First-principles data

Compound & System & Method & Remark & lg of the substrate-to-substrate uptake rate ratio, W(110) divided by SiO2, T = 150 °C & lg of the substrate-to-substrate uptake rate ratio, W(110) divided by SiO2, T = 250 °C & lg of the substrate-to-substrate uptake rate ratio, W(110) divided by SiO2, T = 350 °C \\
\hline
bare tungsten(110) versus amorphous SiO2, OH coverage 4.1 nm⁻² & initial uptake of HfI4 after the inhibitor aniline (100 Pa; a layer with a one-molecule gap in each cell wherever it stays), precursor partial pressure 10 Pa & transition-state theory on r2SCAN+rVV10 (no better than guessing on published processes) & this method missed its lab check on sticking probabilities; first steps on ideal surfaces, not a film's selectivity; one patch of a glass that a learned potential made; the reference surface relaxed to a lower form; the slab has a lower form; this approach missed its lab check on selectivity; uptake on W(110) may be too high & 0.0 & 0.0 & 0.0 \\